Computed values

Crystal & Symmetry & Case & Functional & Remark & Aluminum-27 nuclear quadrupole coupling eQV_zz/h [MHz] & Spin-up minus spin-down electron count in the atom's Voronoi cell [electrons] \\
\hline
AlN & - & carbon-lithium pair (C$_{\mathrm{N}}$–Li$_{\mathrm{Al}}$), charge 0, spin 1/2, about Cs symmetry, nucleus: Al with 4 N at 1.86 to 2.04 Å, 3.21 Å from the atom with the most spin, mean of 2 alike & r2SCAN on HSE06 geometries & this charge is never the stable one & 7.45 & 0.016 \\
alpha-Al2O3 & R-3c & Hf on Al's site next to interstitial H, charge -1, spin 1/2, about C1 symmetry, nucleus: Al with 6 O at 1.83 to 1.98 Å, 3.66 Å from the atom with the most spin & DD-PBE0 on HSE06 geometries & - & -3.22 & 0.003 \\